DFT results

GGA-PBEsol predicts that MnAu3 in P63/mmc (remark: not the ground state) has a DOS within ~0.2 eV of EF of 0.479 states/eV per atom, a DOS spin polarization near EF of -33.82 % and a maximum spin magnetic moment on a single atom of 4.125 Bohr magnetons.

GGA-PBEsol predicts that MgMnAu2 in P4/mmm has a DOS within ~0.2 eV of EF of 0.423 states/eV per atom, a Fermi-surface average of vF of 7.449 10⁵ m/s, a DOS spin polarization near EF of -28.71 % and a maximum spin magnetic moment on a single atom of 3.934 Bohr magnetons.

r²SCAN predicts that Ag2CuSnSe4 (silver copper tin selenide) in I-4 has a DOS within ~0.2 eV of EF of 0.630 states/eV per atom.

GGA-PBEsol predicts that Y5PdCu4 in P4/mmm has a DOS within ~0.2 eV of EF of 0.639 states/eV per atom.

optB88-vdW predicts that the (10-10) surface of Nb2RuAl3 in P63/mmc (13.4 Å film) has a DOS within ~0.2 eV of EF of 0.673 states/eV per atom.

GGA-PBEsol gives the (100) surface of CaPtGeSi2 in I4mm (10.7 Å film) a DOS within ~0.2 eV of EF of 0.354 states/eV per atom.

SG4 gives the (11-20) surface of In4GaTe3Se2 in R-3m (8.4 Å film) a DOS within ~0.2 eV of EF of 0.303 states/eV per atom.

WC+SOC gives a (100) film of YPd2Au8 (about 7 Å thick (on the ordered crystal's own axes)) (remark: doubtful) a DOS within ~0.2 eV of EF of 0.440 states/eV per atom.

HSE06 predicts that the (11-20) face of Sc2InSe (scandium indium selenide) in R-3m (5.4 Å film) has a DOS within ~0.2 eV of EF of 0.551 states/eV per atom.

rVV10 gives 2H-niobium ditelluride in P63/mmc a DOS within ~0.2 eV of EF of 0.996 states/eV per atom.

N12 predicts that the (10-10) face of Y3RhGa3Sn2 intermetallic in P-62m (12.4 Å film) has a DOS within ~0.2 eV of EF of 0.483 states/eV per atom.

BEEF-vdW gives the (10-10) face of Ca6Pd2Ge (calcium palladium germanide) in P-62m (6.7 Å film) a DOS within ~0.2 eV of EF of 0.999 states/eV per atom.

HSE06 predicts that a thin film exposing the (100) face of YbCu2Si2 (ytterbium copper silicide) (about 8 Å thick, with Ag for the outermost Cu) has a DOS within ~0.2 eV of EF of 0.354 states/eV per atom.

HSE06 predicts that B19 TiAu (100) (9.2 Å film) has a DOS within ~0.2 eV of EF of 0.523 states/eV per atom, a DOS spin polarization near EF of 4.18 % and a maximum spin magnetic moment on a single atom of 1.319 Bohr magnetons.

GGA-PBEsol gives C14 Laves phase ScTc2 (10-10) (13.5 Å film) a DOS within ~0.2 eV of EF of 0.995 states/eV per atom.

r²SCAN gives a thin film exposing the (100) face of YScGa intermetallic (about 8 Å thick (on the ordered crystal's own axes), with Al for the outermost Ga) a DOS within ~0.2 eV of EF of 1.315 states/eV per atom.

r²SCAN gives the (010) surface of Y3Au2Zn3 in Cmcm (10.3 Å film) a DOS within ~0.2 eV of EF of 0.777 states/eV per atom.

GGA-PBEsol predicts that the (11-20) face of ScPdSi (scandium palladium silicide) in P-6m2 (8.4 Å film) has a DOS within ~0.2 eV of EF of 0.461 states/eV per atom.

GGA-PBEsol predicts that the (100) face of AgCuAu2Sn2 intermetallic in Immm (7.9 Å film) (remark: doubtful) has a DOS within ~0.2 eV of EF of 0.280 states/eV per atom.

HSE06+D3(BJ) gives a 2D form of TaPdTe2 (tantalum palladium telluride) in P21/c (1 layer) a DOS within ~0.2 eV of EF of 0.259 states/eV per atom.

LDA gives a thin film exposing the (0001) face of Pt2Cu intermetallic (about 13 Å thick, with Au for the outermost Pt) a DOS within ~0.2 eV of EF of 0.568 states/eV per atom.

r²SCAN gives a thin film exposing the (001) face of Nb2VC2 (niobium vanadium carbide) (about 11 Å thick (on the ordered crystal's own axes), with Ta for the outermost V) a DOS within ~0.2 eV of EF of 0.567 states/eV per atom.

r²SCAN predicts that a (111) film of Pt (about 9 Å thick, with Co for the outermost Pt) has a DOS within ~0.2 eV of EF of 1.046 states/eV per atom, a DOS spin polarization near EF of -66.51 % and a maximum spin magnetic moment on a single atom of 2.114 Bohr magnetons.

GGA-PBEsol gives Mg3La3AuIn2 intermetallic in P-62m a DOS within ~0.2 eV of EF of 0.921 states/eV per atom, a Voigt–Reuss–Hill shear modulus of 22.86 GPa, an isotropic Young's modulus in the Voigt–Reuss–Hill (VRH) scheme of 59.81 GPa, a second-order elastic constant C11 of 70.94 GPa, a second-order elastic constant C12 of 31.47 GPa and a second-order elastic constant C13 of 48.53 GPa.